Calculated properties

amorphous In-Ga-Zn-O (In:Ga:Zn = 1:3:6), nearest metal to an H on metal at an O vacancy holding two H (charge 0) / r2SCAN ΔSCF (remark: not checked against measurements; a learned potential made the glass; some sites include a lasting rearrangement of the glass) / core-level Ga 2p binding-energy shift (relative to its element's mean in the defect-free film, mean over 7 sites where that is Ga): 0.15 eV / core-level Ga 2p binding-energy shift (relative to its element's mean in the defect-free film, lowest of 7 sites where that is Ga): -0.25 eV / core-level Ga 2p binding-energy shift (relative to its element's mean in the defect-free film, highest of 7 sites where that is Ga): 0.51 eV / scatter (1σ) of the core-level Ga 2p binding-energy shift (over 7 sites where that is Ga): 0.26 eV
a-SiO2-coated a-InGaZnO4 (model structure 2), Ga atom (bonded to 5 O at 1.79 to 2.16 Å; 2.7 Å from the defect's centre; 4.7 Å into the amorphous InGaZnO4 from the interface) at an O vacancy with added N (charge +5; 2.8 Å into the amorphous InGaZnO4 from the interface) in a stack / HSE06 ΔSCF (remark: atoms' shifts narrowly missed their lab check; one small model of the interface; includes a wider rearrangement of the stack; an unsure alignment; atoms move off their sites; the defect has rebonded away from its first site) / core-level Ga 2p binding-energy shift (relative to the same atom without the defect): 1.14 eV
a-InGaO (In:Ga = 2:1), Ga atom (neighbours O at 1.82, 1.86 and 1.94 Å; H at 1.66 Å; nearest metal In at 3.16 Å; 1.66 Å from the defect) at an O vacancy holding one H (charge +1; as H on metal; the missing O was bonded to 2 In and 1 Ga; nearest metals Ga at 1.9 Å, In at 2.1 Å, In at 2.4 Å, Ga at 3.0 Å and In at 3.1 Å) / LAK ΔSCF on r2SCAN geometries (remark: not checked against measurements; a learned potential made the glass; without the cell's charged background, about 0.2 eV higher per unit of positive charge) / core-level Ga 2p binding-energy shift (relative to its element's mean in the defect-free film): 0.40 eV
a-GaZnO (Ga:Zn = 2:1), Ga atom (with a share of the trapped electrons; neighbours O at 1.85, 1.85 and 2.19 Å; nearest metal Zn at 2.39 Å; 2.82 Å from the defect) at interstitial H (charge -1; as a hydroxyl; nearest metals Ga at 2.5 Å, Zn at 2.5 Å, Ga at 2.5 Å, Ga at 2.7 Å and Ga at 2.8 Å) / r2SCAN ΔSCF (remark: not checked against measurements; a learned potential made the glass; metals trap two of the electrons; without the cell's charged background, about 0.2 eV higher per unit of positive charge) / core-level Ga 2p binding-energy shift (relative to its element's mean in the defect-free film): -0.36 eV
a-GaZnO (Ga:Zn = 1:1), Ga atom (with a share of the trapped electrons; neighbours O at 1.86, 1.92 and 1.96 Å; nearest metal Zn at 2.44 Å; 3.38 Å from the defect) at interstitial H (charge -1; as a hydroxyl; nearest metals Zn at 2.2 Å, Zn at 2.3 Å, Ga at 2.4 Å, Ga at 2.5 Å and Zn at 2.6 Å) / HSE06 ΔSCF on r2SCAN geometries (remark: not checked against measurements; a learned potential made the glass; metals trap two of the electrons; includes a lasting rearrangement of the glass; without the cell's charged background, about 0.2 eV higher per unit of positive charge) / core-level Ga 2p binding-energy shift (relative to its element's mean in the defect-free film): -0.48 eV
amorphous In-Ga oxide (In:Ga = 1:5), Ga atom (with a share of the trapped electrons; neighbours O at 1.87, 1.88 and 1.92 Å; nearest metal Ga at 2.41 Å; 2.88 Å from the defect) at interstitial H (charge -1; as a hydroxyl; nearest metals Ga at 2.6 Å, Ga at 2.7 Å, Ga at 2.8 Å, Ga at 2.9 Å and Ga at 3.0 Å) / HSE06 ΔSCF on r2SCAN geometries (remark: not checked against measurements; a learned potential made the glass; metals trap two of the electrons, and in HSE06 such forms are almost never as stable as charge +1; includes a lasting rearrangement of the glass; without the cell's charged background, about 0.2 eV higher per unit of positive charge) / core-level Ga 2p binding-energy shift (relative to its element's mean in the defect-free film): -0.66 eV